Calculated properties

When the tetragonal SrNi₄Sn₂(110) surface [I4/mcm, No. 140] (no spin) is calculated with PBEsol, the specific surface energy is 1.2 J m⁻².
We ran r2SCAN on the cubic Ba₂YPaO₆(110) surface [Fm3̄m, No. 225] and found that its specific surface energy is 1.0 J m⁻².
When the tetragonal nickel orthotitanate(112) surface [P4₁22, No. 91] is calculated with r2SCAN, the specific surface energy is 1.4 J m⁻².
We ran r2SCAN on the (10-12) surface of BiPd2Te3 [P-3m1] and found that its specific surface energy is 0.4 J m⁻².